First-principles data

The point defect O_S in arsenopyrite (iron sulfarsenide) was studied in r2SCAN with HSE06 band edges, where its double donor level (2+/+) above Ev equals 0.44 eV, its double donor level (2+/+) below Ec equals 0.84 eV, its donor level (+/0) above Ev equals 0.50 eV, its donor level (+/0) below Ec equals 0.78 eV, its acceptor level (0/-) above Ev equals 0.95 eV and its acceptor level (0/-) below Ec equals 0.33 eV.
Within HSE06 hybrid DFT, vanadium on the Te site in β-lead(II) tellurite (remark: further charges may be stable) is found to have a donor level (+/0) above Ev of 2.90 eV, a donor level (+/0) below Ec of 0.93 eV, an acceptor level (0/-) above Ev of 3.38 eV and an acceptor level (0/-) below Ec of 0.44 eV.